First-principles data

* bare Mo(110) surface, ordered monolayer of the thiol C12H26S (R-SH → RS* + ½ H2, R = dodecyl): r²SCAN+rVV10 on rev-vdW-DF2 geometries (remark: not checked against measurements; a small difference, which magnifies errors) differential reaction energy per molecule from 3.58 to 4.09 molecules/nm² (negative = favorable) -3.6 eV, differential reaction energy per molecule from 4.09 to 4.77 molecules/nm² (negative = favorable) -3.5 eV
* clean Si(001)-(2×1) with one C atom in the nearest equivalent top-layer site not bonded to the reaction site, reaction Si2H6(g) → Si2H5* + H* (dissociative adsorption) at the two atoms of one dimer (bare Si and bare Si), 2.36 nm² surface cell: transition-state theory on rev-vdW-DF2//r²SCAN+rVV10 (remark: r2SCAN+rVV10 missed its lab check on barriers) log10(rate/s⁻¹) per free site from the gas at 1 Torr, 400 °C 3.7, log10(rate/s⁻¹) per free site from the gas at 1 Torr, 600 °C 3.3, log10(rate/s⁻¹) per free site from the gas at 1 Torr, 800 °C 3.1, log10(rate/s⁻¹) per free site from the gas at 1 Torr, 1000 °C 2.9, lg(k/s⁻¹), adsorbed state → TS, at 400 °C 10.6, lg(k/s⁻¹), adsorbed state → TS, at 600 °C 10.9
* the reaction NO* → N* + O* on Al/Ni-terminated NiAl(110): harmonic transition-state theory on optB88-vdW//rev-vdW-DF2 (remark: the same calculation in rev-vdW-DF2 missed its lab check on barriers) log10 k_fwd (s⁻¹) at 200 °C 10.9, log10 k_fwd (s⁻¹) at 300 °C 11.2, log10 k_fwd (s⁻¹) at 400 °C 11.5, log₁₀(k_−1/s⁻¹), reverse step, per site with θ = 1 for each reacting adsorbate, T = 300 °C -11.8
* aqueous conversion of [Fe(C6H4NO2)(H2O)4]²⁺ (octahedral, sextet, ligand bound by 1 carboxyl O and 1 ring N) to [Fe(C6H5NO2)(OH)(H2O)3]²⁺ (octahedral, sextet, ligand bound by 2 carboxyl O, protonated at ring N), balanced by liquid water; ligand, in any protonation state: picolinate: LC-ωPBE-D3(BJ)/SMD//B3LYP-D4 with no outer waters (remark: not checked against measurements) standard-state Gibbs free energy change (25 °C) 20.5 kJ mol⁻¹
* bare TiN(100) surface, O atom (in C3H5O2; bonded to C, and to Ti of the surface; one of 2 alike) of reacted EtCOOH (split into C3H5O2 (on Ti) and H (on Ti)), surface concentration Γ = 0.86 nm⁻²: PBEsol ΔSCF on r²SCAN+rVV10 geometries (remark: its lab check passed, but had no case like this; other products may be lower) O 1s binding energy (referenced to the Fermi level, calibrated to one measured line) 531.97 eV
* parallel bilayer of BN in Ab Ab stacking, ε_biaxial = +4%, registry given bottom first, anions in caps: optB86b-vdW (remark: not checked against measurements; sensitive to the choice of valence shells) energy relative to Ab Bc stacking 32.11 meV per unit cell, distance from the top atomic plane of the lower layer to the bottom atomic plane of the upper layer 3.585 angstrom
* F on O's site in amorphous In-Ga-Zn oxide (In:Ga:Zn = 2:3:1), at an O site originally bonded to Ga at 1.87 Å, Ga at 1.93 Å, In at 2.18 Å: r2SCAN (remark: a learned potential made the glass; not checked against measurements; one site in one model; in a larger cell the conduction band may take its electrons) (−/+) transition level below the conduction band -1.46 eV
* an isolated pair of neutral He and Nb atoms, lowest electronic state found, spin-unrestricted: scalar-relativistic r²SCAN Nα − Nβ at R = 2.2 Å 5